scalar-relativistic r2SCAN run on single gas-phase pair of neutral Mg and Tl atoms, lowest electronic state found, relative to the separate atoms (remark: not checked against measurements; lacks spin-orbit coupling, which matters here) finished: pair potential V(r) at r = 2.6 Å = -0.303 eV, pair potential V(r) at r = 2.8 Å = -0.469 eV
scalar-relativistic PBE0 run on an isolated pair of neutral Rb and I atoms, lowest electronic state found, relative to the separate atoms (remark: not checked against measurements) finished: pair potential V(r) at r = 0.7 Å = 990.4 eV, pair potential V(r) at r = 0.8 Å = 603.2 eV, pair potential V(r) at r = 0.9 Å = 383.1 eV, pair potential V(r) at r = 1 Å = 254.7 eV, pair potential V(r) at r = 1.1 Å = 175.1 eV, pair potential V(r) at r = 1.2 Å = 122.7 eV
scalar-relativistic ωB97M-V run on single gas-phase pair of neutral Se and Hf atoms, lowest electronic state found, relative to the separate atoms (remark: not checked against measurements; lacks spin-orbit coupling, which matters here) finished: pair potential V(r) at r = 1 Å = 192.6 eV, pair potential V(r) at r = 1.1 Å = 122.6 eV, pair potential V(r) at r = 1.2 Å = 79.05 eV, pair potential V(r) at r = 1.3 Å = 51.66 eV, pair potential V(r) at r = 1.4 Å = 32.98 eV, pair potential V(r) at r = 1.5 Å = 19.72 eV
scalar-relativistic CCSD(T) run on single gas-phase pair of neutral Be and Y atoms, lowest electronic state found, relative to the separate atoms (remark: not checked against measurements) finished: pair potential V(r) at r = 2.2 Å = 0.420 eV, pair potential V(r) at r = 2.4 Å = 0.119 eV
scalar-relativistic Hartree-Fock run on single gas-phase pair of neutral Na and Se atoms, lowest electronic state found, relative to the separate atoms (remark: not checked against measurements) finished: pair potential V(r) at r = 1.8 Å = 2.798 eV, pair potential V(r) at r = 2 Å = 0.678 eV, pair potential V(r) at r = 2.2 Å = -0.619 eV